Calculated properties

[r²SCAN] Sr2ZnIn2 [C2/m]: a = 11.89 Å, unit cell dimension b = 4.809 Å, lattice constant c = 12.02 Å
[LDA] CoS2Cl2 [C2/m] (remark: doubtful: the gap is so narrow that the bands may be inverted): directional harmonic mean hole mass ⟨1/mh*⟩⁻¹ = 0.936 mₑ
[LDA] Ga3NPSb [Imm2]: lowest zone-centre optic mode frequency (negative when imaginary) = 48.20 cm^-1
[GGA-PBEsol] YRuIn5 [P4/mmm]: density of states within about 0.4 eV of the Fermi energy = 0.414 states/eV per atom
[r²SCAN] PdCoV₂ [P4/mmm], (1 1 0) face, t_film = 7.4 Å: density of states within about 0.2 eV of the Fermi energy = 1.002 states/eV per atom
[r²SCAN] Ti3Ta3V2C4 [P3m1], Mo substituting for Ta (site 2 of 3), 1 in 12: density of states within about 0.4 eV of the Fermi energy = 0.555 states/eV per atom, spin polarization near the Fermi level = 23.52 %, total magnetization of the cell = 15.21 μ_B, largest atomic spin magnetic moment = 1.980 μ_B
[r²SCAN] In₂SeS [Pmn2₁]: calculated electronic band gap = 1.50 eV
[PBEsol+DMFT] Al₂Fe₃Si₃ [P1̄], substitutional S on the Si site (S_Si) (11-fold site), 1/12 substitution: largest persistent d-electron local moment in the paramagnet = 0.362 μ_B, largest instantaneous d-shell magnetic moment = 1.640 μ_B
[r2SCAN+SOC] Y₆CSe₅ [C2/m], (0 1 0) face, t_film = 17.8 Å (remark: doubtful: it includes the strain energy of another functional's geometry): surface energy γ = 0.87 J/m²
[HSE] PdSrTe [I4₁md], (1 1 0) face, t_film = 18.8 Å: ionization potential = 3.99 eV
[TASK] InTi₄C₂P [P6̄m2]: calculated electronic band gap = 0.00 eV
[r²SCAN] BaNi4O8 [R-3m], Be substituting for O (site 1 of 2), 1 in 16 (remark: doubtful: a label or description may not fit the structure that was computed): ⟨d⟩ from the doped site to its 3 NNs = 1.540 Å
[LDA] InNi₂Sc₂ [P4/mbm] (remark: doubtful): density of states within about 0.2 eV of the Fermi energy = 0.762 states/eV per atom
[r²SCAN] SnSiO₄ [Cmmm]: a = 6.251 Å, unit cell dimension b = 6.422 Å, lattice constant c = 2.945 Å
[HSE] K2BaCuN6O12 [Fmmm], neutral K vacancy, 44-atom cell: calculated ε(lowest unoccupied) − ε(highest occupied) = 0.000 eV, total magnetization of the cell = 3 μ_B, largest atomic spin magnetic moment = 0.722 μ_B
[SCAN0] CdAg₂GeS₂Se₂ [Fmm2]: calculated electronic band gap = 1.99 eV